When YGeTe3 (C2/m) is calculated with r2SCAN+rVV10, the magnetic moment is 0.00 μ_B/atom.
We ran DFT (r2SCAN) on Mg4TiN4 (P-1) and found that its equilibrium crystal shape (ECS) elongation is 1.07, its Wulff shape flatness is 1.119, its fractional area of the dominant set of symmetry-equivalent faces on the Wulff polyhedron is 17 %, its weighted surface energy γ̄ (Wulff shape) is 1.56 J/m^2, its nanoparticle formation energy (size 5 nm) is -1.022 eV per atom and its degree of sphericity of the equilibrium crystal habit is 0.91.
We ran DFT (r2SCAN) on CaInCrS4 (Imma) and found that its magnetic moment is 0.00 μ_B/atom.
When TiNbN2 (Pmmn) is calculated with DFT (r2SCAN), the B_0 is 309 GPa.